First-principles data

r2SCAN run on bare bixbyite Y2O3(111), recoil ejection of O from the surface, topmost O, bonded to 3 Y atoms of the slab, initial velocity along the outward normal, 1.94 nm² supercell, T = 0 K finished: mean O-Y bond length between it and the substrate before the kick = 2.20 Å, q(O) of the kicked atom (Bader partitioning, before recoil) = -1.43 e, mean Bader charge on the bonded Y neighbors before the kick = 2.18 e